compound & case & functional & remark & N$_{contacts}$/A for Hf(film)–Ir(electrode) [per nm²] & d$_{min}$(Hf_film–Ir_electrode) [Å] & ⟨d⟩ of Hf(film)–Ir(electrode) contacts [Å] \\
\hline
polar orthorhombic Hf$_{0.5}$Zr$_{0.5}$O$_{2}$(111) thin film (space group Pca2_1) with iridium (111) top and bottom electrodes shorted together & 6 cation planes thick, ordered alloy, fcc Ir strained to fit the film, abrupt single-domain model, polarization counted from cubic fluorite, at the interface that the polarization points toward & r²SCAN+rVV10 & not checked against measurements & 13.3 & 2.94 & 3.28 \\